Calculated properties

r2SCAN on HSE06 geometries gives an interstitial H atom next to a lattice vacancy in diamond cubic elemental silicon (Fd-3m) (charge 0, spin 1/2, about Cs symmetry, nucleus: Si with 4 Si at 2.35 to 2.36 Å, 3.81 Å from the atom with the most spin, mean of 2 alike) (remark: the isotropic part lacks core polarization) an isotropic ²⁹Si hyperfine coupling a of -32.1 MHz and an axial ²⁹Si hyperfine coupling b (A∥ = a + 2b) of -4.87 MHz.
LAK on r2SCAN geometries gives a Ga atom (bonded to 4 O and 1 H; to 4 O without the defect; 1.79 Å from the defect) at an O vacancy holding two H (charge 0; as two H on metals; the missing O was bonded to 2 In and 2 Zn; nearest metals Zn at 1.8 Å, Zn at 2.0 Å, In at 2.2 Å, Ga at 3.4 Å and Ga at 3.5 Å) in amorphous InGaZnO4 (cooled at 270 K/ps) (remark: such values missed their lab check; a learned potential made the glass; includes a lasting rearrangement of the glass) a quadrupole coupling C_Q of ⁷¹Ga of 14.9 MHz.
r2SCAN+rVV10 gives adsorbed N2O on amorphous HfO2 at an OH coverage of 6.7 groups per nm² (molecularly adsorbed at 0.84 per nm²) (remark: one small patch, and a learned potential made the glass) a shortest bond from adsorbate N to surface Hf of 2.83 Å, a largest change in N-O bond length on adsorption of -0.003 Å and a largest change in N-N bond length on adsorption of -0.001 Å.
harmonic transition-state theory on optB88-vdW//rev-vdW-DF2 gives the bond scission of adsorbed C2H6 that gives C2H5* and H* on nickel (111) (remark: the same calculation in rev-vdW-DF2 missed its lab check on barriers) a log10 of the forward rate constant in s⁻¹ (200 °C) of 4.2, a log10 of the forward rate constant in s⁻¹ (300 °C) of 5.5, a log10 of the forward rate constant in s⁻¹ (400 °C) of 6.4, a log10 of the backward rate constant in s⁻¹ (300 °C, per site at unit coverages) of 8.2 and a log10 of the reaction probability per collision from the gas (300 °C) of -5.9.